First-principles data

compound & functional & net change in energy since the start [eV] \\
\hline
HfO2: polar orthorhombic HfO2 with 1 La, 1 O, 1 Y and 2 H added, and 2 Hf removed, in charge state −2, structure 31872a & PBEsol & -1.66 \\
Si: the Si(001) surface with 1 B and 3 Ge added, and 1 Si removed, structure 13ce6b & PBEsol & -0.40 \\